First-principles data

r2SCAN+rVV10 gives a surface Pt atom (bonded to 9 Pt, and to Si of the adsorbate; 0.2 Å above the adsorbate-free surface's top heavy atom) beside the adsorbed product of the step SiH2Cl2 → SiH2Cl* + Cl* on clean (111) surface of platinum (coverage = 0.94/nm2) (remark: the program warned about the relaxation's electronic state; the product may have lower forms) a length of the shortest platinum–platinum bond of 2.72 Å, a maximum bond distance r_max(Pt–Pt) of 2.89 Å and a platinum–silicon bond distance to the adsorbate of 2.26 Å.